We ran LDA on Al2SeS in R3m and found that its hole effective mass (harmonic mean over directions) is 0.470 mₑ. When hydrophilite (calcium chloride) (-1% biaxial strain in the (100) plane) is calculated with PBEsol (remark: without LO-TO splitting), the highest-frequency Γ mode without LO–TO splitting is 250 cm⁻¹. We ran PBEsol on ScInAl2N4 in I-4 (-1% biaxial strain in the (001) plane) and found that its ε(0) is 10.7. We ran GFN1-xTB (tight binding) on Ni4GeSi3 in Pm (+3% biaxial strain in the (001) plane) (remark: doubtful: it relaxed to a cell whose proportions differ from the given one's by over 8%) and found that its total energy per atom referenced to zero strain is 8.483 meV/atom and its mean in-plane stress σ∥ (positive = tensile) is 3.290 GPa. When W2ZrSi2 in I4/mmm is calculated with r2SCAN (remark: doubtful: it includes the strain energy of another functional's geometry), the ΔHf is -0.25 eV/atom. We ran PBE on BaPbSn2O6 in P4/mmm and found that its D_calc is 7.894 g cm⁻³, its average nearest-neighbor distance ⟨dNN⟩ is 2.240 Å, its a-axis length is 4.148 Å, its c lattice constant is 8.287 Å and its mean bond length between the Sn site and its 6 nearest neighbours is 2.073 Å. We ran MACE-MPA-0 (machine-learned potential) on ZrSiC2 in P3m1 (P3m1 order with 12% unlike pairs) and found that its ΔE vs. P63mc order is -209.3 meV/atom. When a sheet of MgCdCl4 (+4% uniaxial strain in its plane, at right angles to a shortest lattice vector) is calculated with HSE06, the ionization potential (IP) is 8.78 eV. When MgZnO2 in P3m1 (+1% biaxial strain in the (0001) plane) is calculated with PBEsol, the ε(0) is 7.8. When Ti2SiTe6 in C2/m (+2% biaxial strain in the (001) plane, other dimensions held) is calculated with rev-vdW-DF2 (remark: doubtful), the total energy per atom referenced to zero strain is 7.380 meV/atom. We ran LDA on tantalum(V) oxide in Cmmm (+0.8% biaxial strain in the (001) plane) and found that its a-axis length is 3.852 Å, its b is 13.05 Å, its c lattice constant is 3.845 Å, its D_calc is 7.590 g cm⁻³, its average nearest-neighbor distance ⟨dNN⟩ is 1.937 Å and its shortest O nearest-neighbour distance is 1.909 Å. In the lab, unstrained Ta2O5 (tetragonal (high)) shows a density of 8.5 g/cm³. When Li4TiVO6 in C2/c is calculated with PBE+U, the cell volume per atom is 9.0 Å^3/atom.